Computed values

At the r²SCAN+rVV10 level, a slab model of the tetragonal Hf0.5Zr0.5O2 (112) surface (P42/nmc, free-standing, 8 cation layers) (indexed using lattice parameters 3.6, 3.6 and 5.2 Å, alternating planes of hafnium and zirconium, uptake of 3 H2O per 37 Å² cell on each face) (remark: this method missed its lab check; it may have no barrier to the lower form; rough, as the bare film leaves this phase; only metastable) shows a [E(slab + n H2O) − E(bare slab) − n E(H2O)]/n of -1.535 eV.

At the LDA on r²SCAN+rVV10 geometries level, a vacuum-separated HfO2 (001) slab containing 8 cation planes and constructed from the non-centrosymmetric orthorhombic structure (space group Pca2_1) (polar axis [001], 2 H2O added to each side of the 26 Å² surface cell, positive and negative refer to the as-cut polarization) (remark: the same calculation in r2SCAN+rVV10 missed its lab check; the film left that phase as it relaxed, and what it became depends on the search; rough, as the bare film leaves this phase) shows a [E(slab + n H2O) − E(bare slab) − n E(H2O)]/n of -1.956 eV.

At the r²SCAN+rVV10 level, a vacuum-separated ZrO2 (011) slab containing 8 cation planes and constructed from the non-centrosymmetric orthorhombic structure (space group Pca2_1) (1×2 slab, polar c axis, 3 added F⁻ at the positive face and as many F on O sites at the negative face per 76 Å² cell) (remark: not checked against measurements; includes the effect of the field from its faces' net charge; it may have no barrier to the lower form; rough, as the bare film leaves this phase; only metastable) shows an energy change relative to the clean slab per surface charge pair added, with HF uptake and H2O release (negative if favourable) of -2.238 eV.